DFT results

- TiTa₂W in C2: DFT (r2SCAN) N(E) within ~0.4 eV of EF 1.042 states/eV per atom, highest zone-center phonon frequency of the computed cell 255.9 cm^-1, enthalpy of mixing ΔH_mix from the Immm end members TiW₃ and TiTa₃ -41.60 meV/atom
- AuSn2Bi3 in Cc: DFT (PBEsol) N(E) within ~0.4 eV of EF 0.263 states/eV per atom, highest zone-center phonon frequency of the computed cell 148.1 cm^-1
- Ti₈Fe₂ZnCd in I4/mmm, -0.75% uniaxial strain along [001]: r²SCAN+rVV10 N(E) within ~0.4 eV of EF 0.696 states/eV per atom, strain energy per atom 0.251 meV/atom, uniaxial tensile stress (negative in compression) -0.779 GPa
- Ti₅S₂Se₆Te₂ in P3m1: vdW-DF3-opt2 N(E) within ~0.4 eV of EF 0.449 states/eV per atom
- Cu₈SnSi in P4/m: DFT (LDA) (remark: doubtful) N(E) within ~0.4 eV of EF 0.261 states/eV per atom
- Nb₁₀SnPb in C2/m, -2.25% uniaxial strain along [100]: DFT (PBEsol) N(E) within ~0.4 eV of EF 0.836 states/eV per atom, strain energy per atom 3.898 meV/atom, uniaxial tensile stress (negative in compression) -3.088 GPa
- BaIn₂ in P6₃/mmc: TM (remark: doubtful) N(E) within ~0.4 eV of EF 0.169 states/eV per atom
- Hf₄PdIn in P2/m: DFT (r2SCAN) N(E) within ~0.4 eV of EF 0.681 states/eV per atom, highest zone-center phonon frequency of the computed cell 192.0 cm^-1
- GdIr2Si2 in I4/mmm, +2% biaxial strain in the (001) plane: LDA+U N(E) within ~0.4 eV of EF 0.365 states/eV per atom, largest atomic spin magnetic moment 6.929 μB
- TiTaGe in P4/nmm: r²SCAN+SOC N(E) within ~0.4 eV of EF 0.582 states/eV per atom
- LuRu in Pm3̄m: DFT (LDA) N(E) within ~0.4 eV of EF 0.952 states/eV per atom
- Hf₃MoSSe₅Te₂ in Pm: DFT (LDA) N(E) within ~0.4 eV of EF 0.472 states/eV per atom